compound	symmetry	case	theory	remark	result
wurtzite AlN	P63mc	Ca on Al's site next to Ca on Al's site, in its lowest form at each charge	DD-r²SCAN	not checked against measurements	relaxation volume ΔV_rel of the -1 charge state, Fermi energy at the valence band edge 24.7 Å3; relaxation volume in charge state -1 with the Fermi level at the conduction band minimum 17.7 Å3; change in formation energy per unit tensile biaxial strain in the (001) plane for charge state -1 with the Fermi level at the valence band maximum -744 meV/%; dE_f/dε for uniaxial stress ∥ [100] (ε > 0 in tension, q = -1, E_F = E_VBM, min. over orientations) -273 meV/%; maximum strain derivative of the defect formation energy over orientations, uniaxial tension along [100], charge state -1, Fermi level at the VBM -261 meV/%
otherwise H-covered Si(001) (2 × 1), top layer Ge	-	band of the symmetric Si-H stretch of SiH2 bonded to two Ge (one mode per cell) at the reacting site before the step SiH2* → Si* + H2(g) (bridging the two atoms of one dimer (Ge and Ge)), computational cell 2.4 nm² in area	PBEsol	-	ν̃_harm 2119 1/cm
rocksalt magnesia	-	vacancy-fluorine pair (V_{Mg}–F_{O}), charge +2, spin 3/2, about C2v symmetry, nucleus: O with 5 Mg at 2.06 to 2.08 Å, 3.01 Å from the atom with the most spin, mean of 2 alike	r²SCAN on HSE06 geometries	HSE06, which gave the structure, may spread the hole too far	quadrupolar coupling constant χ of oxygen-17 -2.30 MHz; spin density integrated over the atom's Voronoi cell 0.221 electrons
initially bare Mo(110), then modified (added Cl: 4.8 per nm²)	-	recoil ejection of Cl from the surface, kick along the outward normal to the Cl atom, which has 3 Cl-Mo bonds to the surface and lies 0.01 Å below the highest atom, 0.84 nm² cell at 0 K	PBEsol on r²SCAN geometries	the same calculation in r2SCAN missed its lab check on differences between elements' cohesive energies	neutral Cl removal energy at frozen geometry 4.80 eV